{"formula": "monoclinic ZrO₂(1̄11) with a bridging hydroxyl coverage of 4.5 OH/nm²", "case": "reaction O-HfCl3* + H2O → O-HfCl2(OH)* + HCl (co-reactant's ligand exchange; following O-H* + HfCl4 → O-HfCl3* + HCl; the grafted Hf is bonded to two O and one OH of the surface), 1.33 nm² cell", "xc": "r²SCAN+rVV10", "remark": "the saddle covers only part of the step", "Bader charge of reacting Hf (TS) [e]": 2.60, "Bader charge of reacting Cl (TS) [e]": -0.75, "Bader charge of reacting O (TS) [e]": -1.25, "Bader charge of reacting H (TS) [e]": 0.63}
{"formula": "amorphous HfO₂ with 6.7×10¹⁴ OH/cm²", "case": "reaction MoO2Cl2 → MoO2Cl* + Cl* at a full inhibitor layer of aniline (bound by aniline + OH* → C6H6N* + H2O; 4.2 per nm²), 1.19 nm² cell", "xc": "r²SCAN+rVV10", "remark": "an unconfirmed saddle; one patch of a glass that a learned potential made", "q_Bader of the reacting Hf atom at the transition state [e]": 2.62, "q_Bader of the reacting O atom at the transition state [e]": -1.30, "q_Bader of the reacting Mo atom at the transition state [e]": 2.48, "q_Bader of the reacting Cl atom at the transition state [e]": -0.60}